GaMe3 adsorbed on bare tetragonal W2N(001), of the β-Mo2N type, coverage 0.68 per nm², intact by r2SCAN+rVV10 (remark: this method missed its lab check; the surface is metastable, as it has a lower form; at best metastable, as a reacted form is lower in r2SCAN+rVV10) => adsorption energy, negative when adsorption is favourable -1.58 eV
migration of Ag atoms through the bulk copper lattice by RPBE+D4 (remark: the same calculation in r2SCAN missed its lab check) => migration energy of the Ag–vacancy pair on Cu sites 0.82 eV